DFT results

r2SCAN predicts that cubic ZnS (F-43m) with In/(In+Zn) = 6.25% (1.6×10²¹ cm⁻³) (non-SOC calculation, ordered array of neutral impurities, host at its undoped r2SCAN lattice constants) (remark: not checked against measurements; a negative gap means that bands overlap; its carriers are neither clearly free nor bound) has a calculated gap between the doped cell's filled and empty bands (at the sampled k-points) of -0.176 eV.